First-principles data

bare Ta(110), reaction MoCl4* → MoCl3* + Cl* (further dissociation; following MoCl5 → MoCl4* + Cl*; the grafted Mo is bonded to four Ta of the surface), 1.23 nm² cell by rev-vdW-DF2//r²SCAN+rVV10 (remark: not checked against measurements; a lower path may exist; other bonds change too; the starting surface has a lower form) => reverse activation barrier E$_a$(rev) 0.46 eV
orthorhombic Ta$_3$N$_5$, Ta-site Co, Wyckoff 4c, CN = 6 (N), d$_{avg}$ = 2.08 Å by r²SCAN with HSE06 band edges (remark: a further charge may be stable; this method missed its lab check) => upper limit of the stable charge-state range 3 e, lowest stable charge state -3 e
clean (100)-oriented TiN surface, surface Ti atom (bonded to 5 N and H, and to Si of the adsorbate; 0.1 Å below the adsorbate-free surface's top heavy atom) beside the adsorbed product of the step SiH3(NiPr2) → SiH3* + NiPr2*, areal coverage of 0.86 per square nanometer by RPBE ΔSCF on r²SCAN+rVV10 geometries (remark: its lab check passed, but had no case like this; its calibration, in a metal, may not carry over; the product may have lower forms) => BE(Ti 2p3/2) relative to the Fermi edge with single-line experimental calibration 454.86 eV
wurtzite AlN, Ti–Li complex ($\mathrm{Ti_{Al}}$–$\mathrm{Li_{Al}}$), charge +1, spin 1, about C1 symmetry, nucleus: Al with 4 N at 1.86 to 1.89 Å, 1.89 Å from the atom with the most spin by HSE06 (remark: the ground state is unsure) => Voronoi atomic spin population ρ -0.002 electrons, atomic s spin population ρ$_s$ (PAW sphere) -0.003 electrons, spin-up minus spin-down p occupation in the atom's PAW sphere -0.005 electrons, atomic d spin population ρ$_d$ (PAW sphere) 0.004 electrons